Within DFT-r2SCAN, Au1 Cu1 F6 (R-3) is found to have a unit-cell edge length a of 5.327 Å, a lattice parameter c of 13.70 Å, a density of 5.543 g cm⁻³ and a mean nearest-neighbour (NN) spacing of 1.950 Å.

Within DFT-PBEsol, InMnVF6 (P312) is found to have a unit-cell edge length a of 5.469 Å, a density of 3.750 g cm⁻³ and a mean nearest-neighbour (NN) spacing of 2.051 Å.

Al5P4As (I-4m2) (at 1 GPa) was studied in DFT-r2SCAN, where its unit-cell edge length a equals 3.885 Å, its lattice parameter c equals 27.43 Å, its density equals 2.676 g cm⁻³, its mean nearest-neighbour (NN) spacing equals 2.373 Å, its minimum first-shell distance around Al equals 2.367 Å and its distance from Al to its farthest first-shell neighbor equals 2.423 Å.

Within DFT-r2SCAN, Sb1 Te5 (P2/m) (+2% biaxial strain in the (001) plane) is found to have a unit-cell edge length a of 5.959 Å, a b-axis length of 4.366 Å, a lattice parameter c of 7.811 Å, a density of 6.223 g cm⁻³, a mean nearest-neighbour (NN) spacing of 2.988 Å and a minimum first-shell distance around Sb of 3.086 Å.

AlB2P3 (P3m1) was studied in DFT-r2SCAN, where its unit-cell edge length a equals 3.409 Å, its lattice parameter c equals 8.615 Å, its density equals 2.711 g cm⁻³ and its mean nearest-neighbour (NN) spacing equals 2.029 Å.

As1 Cd1 Ge1 Sb1 (Cc) (+1% biaxial strain in the (100) plane) was studied in DFT-PBEsol, where its unit-cell edge length a equals 8.692 Å, its b-axis length equals 8.790 Å, its lattice parameter c equals 7.316 Å, its density equals 5.619 g cm⁻³, its mean nearest-neighbour (NN) spacing equals 2.558 Å and its minimum first-shell distance around Ge equals 2.474 Å.

Within DFT-r2SCAN, Ag3 Na1 Se4 Zr1 (P-43m) (+1% biaxial strain in the (111) plane) is found to have a unit-cell edge length a of 6.329 Å, a density of 4.938 g cm⁻³, a mean nearest-neighbour (NN) spacing of 2.641 Å, a minimum first-shell distance around Se of 2.560 Å, a distance from Se to its farthest first-shell neighbor of 2.925 Å and a strain along the (111) plane normal of -1.319 %.

S3 Sb2 (P2_1/c) (-1.6% biaxial strain in the (010) plane) was studied in r2SCAN+D3(BJ), where its unit-cell edge length a equals 4.184 Å, its b-axis length equals 9.914 Å, its lattice parameter c equals 12.95 Å, its density equals 4.427 g cm⁻³, its mean nearest-neighbour (NN) spacing equals 2.462 Å and its minimum first-shell distance around Sb equals 2.432 Å. Measurements on unstrained S3 Sb2 (stibnite, Pnma) find a density of 4.63 g/cm³ (specific gravity of mineral).